Simulation summary

Calculations on H<sub>2</sub>IK [Pmmn, No. 59] with GGA-PBEsol yield an electron band mass of 0.49 m0.
Calculations on Br<sub>3</sub>FNa<sub>4</sub> [Pm-3m, No. 221] with GGA-PBEsol yield an electron band mass of 0.36 m0.
With r2SCAN+D3(BJ), we obtain for Ga<sub>2</sub>SSe<sub>2</sub> [Cm, No. 8] an electron band mass of 0.20 m0.
Calculations on CsInS<sub>2</sub> [R-3m, No. 166] with WC yield an electron band mass of 0.20 m0.
With r²SCAN, we obtain for BaPbS<sub>4</sub>Sr<sub>2</sub> [P2/m, No. 10] (remark: doubtful) an electron band mass of 0.48 m0.
With GGA-PBEsol, we obtain for GeMgO<sub>6</sub>Sc<sub>2</sub> [R3, No. 146] an electron band mass of 0.78 m0.
With GGA-PBEsol, we obtain for AsSScSe<sub>3</sub> [P1, No. 1] an electron band mass of 0.56 m0.
Calculations on B<sub>2</sub>O<sub>3</sub>S<sub>3</sub>SrZr [P1, No. 1] with r²SCAN yield an electron band mass of 1.93 m0.
With r²SCAN, we obtain for Br<sub>5</sub>Cs<sub>2</sub>Ni [I4mm, No. 107] an electron band mass of 2.25 m0.
Calculations on AlHfLiPd [F-43m, No. 216] with WC yield an electron band mass of 0.99 m0.
Calculations on KLi<sub>6</sub>O<sub>6</sub>P [R-3m, No. 166] with GGA-PBEsol yield an electron band mass of 0.51 m0.
With AM05, we obtain for C<sub>4</sub>Ge<sub>3</sub>Ti [R3m, No. 160] an electron band mass of 0.69 m0.
With HLE16, we obtain for S<sub>3</sub>TeZn<sub>4</sub> [P3m1, No. 156] an electron band mass of 0.26 m0.
With DFT-LDA, we obtain for F<sub>6</sub>In<sub>2</sub>Pd [Fm-3m, No. 225] an electron band mass of 1.15 m0.
With PBEsol+SOC, we obtain for CsH<sub>6</sub>LuRu [F-43m, No. 216] an electron band mass of 1.41 m0.
With r²SCAN, we obtain for Cu<sub>2</sub>HfSe<sub>3</sub> [P2<sub>1</sub>/m, No. 11] (remark: doubtful) an electron band mass of 0.86 m0.
Calculations on AlIn<sub>2</sub>N<sub>4</sub>Y [I-4, No. 82] with AM05 yield an electron band mass of 0.27 m0.
With MS-PBEl, we obtain for AlGeO3 [P-31m] an electron band mass of 0.40 m0.
Calculations on Na<sub>3</sub>NbS<sub>2</sub>Se<sub>2</sub> [Fmm2, No. 42] with r2SCAN+rVV10 yield an electron band mass of 1.49 m0.
Calculations on NaMg2AlSe4 [I-42m] with GGA-PBEsol yield an electron band mass of 0.20 m0.
With GGA-PBEsol, we obtain for Cs2KTlF4 [Cm] an electron band mass of 0.74 m0.
With r2SCAN+D3(BJ)-ATM, we obtain for Al<sub>6</sub>O<sub>12</sub>W [R-3, No. 148] (remark: doubtful) an electron band mass of 6.52 m0.
With r²SCAN, we obtain for CdTe<sub>5</sub>Zn<sub>4</sub> [R3m, No. 160] an electron band mass of 0.11 m0.
Calculations on AlGa<sub>3</sub>Hg<sub>2</sub>Se<sub>4</sub> [Cm, No. 8] with mTASK yield an electron band mass of 0.43 m0.
Calculations on GeHfO<sub>8</sub>Si<sub>2</sub> [Cmm2, No. 35] with r²SCAN yield an electron band mass of 0.48 m0.
Calculations on BaCaSSe<sub>3</sub>Sr<sub>2</sub> [Pm, No. 6] with GGA-PBEsol (remark: doubtful) yield an electron band mass of 0.39 m0.
Calculations on ClO<sub>6</sub>PtRb [P312, No. 149] with r2SCAN+D3(BJ)-ATM (remark: doubtful) yield an electron band mass of 1.61 m0.
With HISS, we obtain for ScIn3GaN5 [R3m] an electron band mass of 0.21 m0.
Calculations on CsLi2Sb [Fm-3m] with AK13 yield an electron band mass of 0.50 m0.
Calculations on Ga<sub>2</sub>SSn [I-42d, No. 122] with r²SCAN yield an electron band mass of 0.05 m0.
With AM05, we obtain for AuLiO<sub>2</sub> [Cmcm, No. 63] an electron band mass of 0.88 m0.
Calculations on scandium orthophosphate [P2<sub>1</sub>/c, No. 14] with DFT-LDA yield an electron band mass of 1.32 m0.